Calculated properties

* bare monoclinic HfO2(-111), surface Hf atom (bonded to 6 O, and to N of the adsorbate; 0.8 Å below the adsorbate-free surface's top heavy atom; one of 2 alike) beside intact adsorbed Hf(NMe2)4, coverage 0.76 per nm²: r2SCAN ΔSCF on r2SCAN+rVV10 geometries (remark: its lab check passed, but had no case like this; its calibration, in a metal, may not carry over; less sure for a transition metal in a compound) Hf 4f7/2 binding energy (referenced to the vacuum level of the adsorbate-free surface, calibrated to one measured line) 21.34 eV